First-principles data

Formula & Symmetry & Case & Theory & Result \\
\hline
titanium(III) nitride & Fm$\bar{3}$m & open ledge along [11$\bar{2}$] on the (111) surface terminated by the N layer, for the N atom having 5 neighbors in a 2.53 Å radius, unreconstructed one-layer steps separated by 7.4 Å terraces on vicinal (375), minimum-energy edge termination in PBEsol with chemical potentials halfway between their limits, edge atom with fewest neighbors is N with 3, 1 fewer N per repeat length than bulk and terraces account for & PBEsol & atomic shift from the bulk-truncated position perpendicular to the vicinal plane (positive toward the vacuum) -0.08 angstrom; mean bond strain with respect to the bulk crystal -1.9 % \\
Al3Sc & - & A step (close-packed, with a square microfacet) on the (111) surface, L12 structure, unreconstructed, one layer high, from the vicinal (223) surface with terraces 11.6 Å wide, second lowest-energy edge termination in PBEsol at midway chemical potentials, whose least coordinated atom is Al with 7 neighbours, with 0.33 fewer Sc atoms per period than the crystal and its terraces would have, mean over the Sc atoms with 9 neighbours within 3.46 Å & PBEsol & atomic shift from the bulk-truncated position perpendicular to the vicinal plane (positive toward the vacuum) -0.03 angstrom; mean bond strain with respect to the bulk crystal -0.9 %; centre of gravity of the occupied d states referenced to the Fermi energy -1.43 eV \\
nickel monoaluminide & Pm$\bar{3}$m & surface step with line direction [1$\bar{1}$0] on the (110) plane, unreconstructed single-layer step, vicinal (5 5 $\bar{1}$) surface, terrace width 14.3 Å, second most stable edge termination in PBEsol at mid-range chemical potentials, lowest-coordinated atom Ni (CN 7), deficit of 0.5 Al atoms per period relative to bulk and terraces, for the Al atom with CN 9 (cutoff 2.98 Å) & PBEsol & atomic shift from the bulk-truncated position perpendicular to the vicinal plane (positive toward the vacuum) 0.01 angstrom; mean bond strain with respect to the bulk crystal 0.0 % \\
ruthenium monoaluminide & Pm$\bar{3}$m & step along [011] on the Al-terminated (100) surface, from the stepped (5 $\bar{1}$ 1) surface with 10.5 Å wide terraces, stoichiometric unreconstructed steps one layer high, edge termination most favoured by PBEsol at the middle of the chemical potential range, with 6-coordinate Al as its most undercoordinated atom, evaluated for 10-coordinate Ru (neighbours counted to 3.09 Å) & PBEsol & atomic shift from the bulk-truncated position perpendicular to the vicinal plane (positive toward the vacuum) -0.03 angstrom; mean bond strain with respect to the bulk crystal -1.9 %; centre of gravity of the occupied d states referenced to the Fermi energy -2.12 eV \\
moly disilicide & - & surface step with line direction [1$\bar{1}$0] on the (110) plane, C11b structure, unreconstructed, one layer high, from the vicinal (1 1 -1) surface with terraces 7.8 Å wide, second lowest-energy edge termination in PBEsol at midway chemical potentials, whose least coordinated atom is Si with 5 neighbours, stoichiometric, for the Si atom with 5 neighbours within 3.13 Å & PBEsol & atomic shift from the bulk-truncated position perpendicular to the vicinal plane (positive toward the vacuum) 0.04 angstrom; mean bond strain with respect to the bulk crystal -1.2 % \\
elemental ruthenium & P6$_{3}$/mmc & open ledge with line direction [1$\bar{1}$00] on the (0001)-oriented surface, vicinal (1 1 $\bar{2}$ 14), 9.4 Å terraces, step height 1 ML, no reconstruction, avg. of 2 alternating steps, avg. over Ru sites with CN = 8 for r$_{cut}$ = 3.15 Å & PBEsol & atomic shift from the bulk-truncated position perpendicular to the vicinal plane (positive toward the vacuum) -0.12 angstrom; mean bond strain with respect to the bulk crystal -2.0 %; centre of gravity of the occupied d states referenced to the Fermi energy -2.71 eV \\
tungsten silicide & - & surface step with line direction [1$\bar{1}$0] on the (110) plane, C11b structure, unreconstructed, one layer high, from the vicinal (1 1 -1) surface with terraces 7.8 Å wide, second lowest-energy edge termination in PBEsol at midway chemical potentials, whose least coordinated atom is Si with 5 neighbours, stoichiometric, for the W atom with 7 neighbours within 3.13 Å & PBEsol & atomic shift from the bulk-truncated position perpendicular to the vicinal plane (positive toward the vacuum) -0.12 angstrom; mean bond strain with respect to the bulk crystal -2.4 %; centre of gravity of the occupied d states referenced to the Fermi energy -2.35 eV \\
Ir & Fm-3m & (211) surface, 15.7 Å slab, relaxed in the 1×1 cell, cut between atomic planes 0.78 Å apart, for the outermost Ir atom & r2SCAN & z − z$_{bulk}$ (z along the outward surface normal) -0.15 angstrom; displacement parallel to the surface from the ideal bulk site 0.10 angstrom; net Bader charge -0.10 e; closest Ir–Ir separation 2.605 angstrom \\
NiSi2 & - & open step along [11-2] on the (111) surface, fluorite structure, unreconstructed, terrace ending in a whole Si-Ni-Si layer, one layer high, from the vicinal (021) surface with terraces 3.8 Å wide, third lowest-energy edge termination in PBEsol at midway chemical potentials, whose least coordinated atom is Si with 4 neighbours, stoichiometric, for the Si atom with 8 neighbours within 2.80 Å & PBEsol & atomic shift from the bulk-truncated position perpendicular to the vicinal plane (positive toward the vacuum) 0.09 angstrom; mean bond strain with respect to the bulk crystal 0.6 % \\
copper & Fm$\bar{3}$m & step-edge kink (close-packed B step with triangular microfacets) on the (111) facet, for the copper atom having 10 neighbors in a 3.03 Å radius, on the unreconstructed high-index (17 19 9) face with one kink every 11.4 Å and 7.3 Å wide terraces & PBEsol & atomic shift from the bulk-truncated position perpendicular to the vicinal plane (positive toward the vacuum) 0.04 angstrom; mean bond strain with respect to the bulk crystal -0.2 %; centre of gravity of the occupied d states referenced to the Fermi energy -2.69 eV \\